DFT results

Dissolved Ga in TaN (space group P-62m) (rich limits set by the pure elements or spontaneous vacancies, ignoring other compounds) was studied in r2SCAN meta-GGA (remark: not checked against measurements; may not be converged with the cell's size; this route is in doubt), where its equilibrium interstitial diffusion activation energy Q in the Ta-rich limit, measured from its lowest-energy site equals 7.81 eV and its equilibrium interstitial diffusion activation energy Q in the N-rich limit, measured from its lowest-energy site equals 10.51 eV.

Within r2SCAN meta-GGA, dissolved Be in Nb2N (space group P-31m) (rich limits set by the pure elements or spontaneous vacancies, ignoring other compounds) (remark: not checked against measurements) is found to have an equilibrium interstitial diffusion activation energy Q in the Nb-rich limit, measured from its lowest-energy site of 3.25 eV and an equilibrium interstitial diffusion activation energy Q in the N-rich limit, measured from its lowest-energy site of 3.26 eV.

Within RPBE on r2SCAN geometries, dissolved Mn in Ni3Si (space group Pm-3m) (rich limits set by the pure elements or spontaneous vacancies, ignoring other compounds) (remark: not checked against measurements) is found to have an equilibrium interstitial diffusion activation energy Q in the Ni-rich limit, measured from its lowest-energy site of 4.14 eV and an equilibrium interstitial diffusion activation energy Q in the Si-rich limit, measured from its lowest-energy site of 4.33 eV.